First-principles data

r2SCAN gives an H atom (neighbours Ga at 1.57 Å (which has 3 O); nearest O at 2.26 and 2.42 Å) at an O vacancy with one H 2.5 Å away (charge 0; as H on metal; the missing O was bonded to 2 Ga and 1 Zn; the metals nearest to the vacant site are Ga at 1.7 Å, Ga at 1.8 Å, Zn at 2.4 Å, Ga at 2.9 Å and Ga at 3.1 Å) in amorphous Ga-Zn mixed oxide with a molar Ga-to-Zn ratio of 5:1 (remark: a learned potential made the glass; this form is never the stable one in HSE06) a net s spin on the atom (in its PAW sphere) of 0.001 electrons.

HSE06 on r2SCAN geometries gives a Zn atom (neighbours O at 1.88 and 1.95 Å; H at 1.75 Å; nearest metal Ga at 2.83 Å; 1.74 Å from the defect) at an O vacancy holding one H (charge 0; as H on metal; the missing O was bonded to 2 In, 1 Ga and 1 Zn; nearest metals Zn at 1.7 Å, Ga at 1.9 Å, In at 2.3 Å, In at 2.6 Å and In at 3.9 Å) in reduced-density amorphous InGaZnO4 (ρ = 5.24 g cm⁻³) (remark: a learned potential made the glass; this form is never the stable one in HSE06) a net s spin on the atom (in its PAW sphere) of 0.026 electrons, a net p spin on the atom (in its PAW sphere) of 0.041 electrons and a net d spin on the atom (in its PAW sphere) of 0.010 electrons.

HSE06 on r2SCAN geometries predicts that an In atom (neighbours O at 2.07, 2.13, 2.15, 2.21, 2.27 and 2.43 Å; nearest metal Ga at 2.94 Å; 4.46 Å from the defect) at an O vacancy with one H 3.4 Å away (charge 0; as H on metal; the missing O was bonded to 2 In and 1 Ga; the metals nearest to the vacant site are In at 2.0 Å, In at 2.1 Å, In at 3.4 Å, In at 3.5 Å and In at 3.7 Å) in amorphous In-Ga oxide (In:Ga = 3:1) (remark: a learned potential made the glass; this form is never the stable one in HSE06) has a net s spin on the atom (in its PAW sphere) of 0.001 electrons, a net p spin on the atom (in its PAW sphere) of 0.000 electrons and a net d spin on the atom (in its PAW sphere) of 0.001 electrons.